formula, symmetry, system, functional, remark, calculated VBM–CBM gap [eV], experiment
MoSe2, -, "2D form, 180°-twisted bilayer, Se-on-Se stacking", PBE+D2, -, 1.44, -
rhombohedral FeMnC2O6, "R32, #155", 2/2 SL, DFT-PBEsol, not the ground state, 0.00, -
WSSe, -, "sheet, two layers, parallel, S over Se", LDA (VWN), -, 1.10, -
tetragonal TiPbO3, "P4mm, #99", -, DFT-HSE06, -, 3.23, -
SnZnSe2, -, "sheet, two layers, parallel, Se over a hollow", HSE03, -, 0.97, -
WTe2, -, "2D form, bilayer, 180° twist, Te above a hollow site", DFT (LDA), -, 1.09, -
WO3, R-3c, -, DFT-PBE, -, 0.62, WO3 (P21/c): band gap 2.7 eV (indirect)
Cd4BiAsCl2, P3m1, 1 + 1 superlattice, PW91, -, 0.00, -